DFT results

SrAl2C2 (P-3m1) / r2SCAN / electron density of states mass: 1.1 m_e / effective density of conduction states at 300 K: 2.8e+19 per cm³ / distance to the next conduction band: 3.04 eV / hole mass: 0.80 m_e / hole density of states mass: 1.8 m_e / effective density of valence states at 300 K: 5.9e+19 per cm³
monoclinic Rb2TiW3O12 (#5) / r2SCAN / mean Bader basin volume (Rb): 29.0 Å³ / mean Bader basin volume (Ti): 6.8 Å³ / mean Bader basin volume (W): 8.9 Å³ / mean Bader basin volume (O): 14.8 Å³
tetragonal Ag2BeGeO4 (#82) / r2SCAN shifted to the HSE06 gap / refractive index at long wavelengths: 1.99 / electronic permittivity: 3.95 / refractive index at 589 nm: 2.06 / birefringence at long wavelengths: 0.016 / birefringence at 589 nm: 0.021 / onset of direct absorption at 1 per μm: 2.61 eV
monoclinic Li2FeTiO4 (#9) / r2SCAN / mean spins with what they induce (Fe): 3.88 μB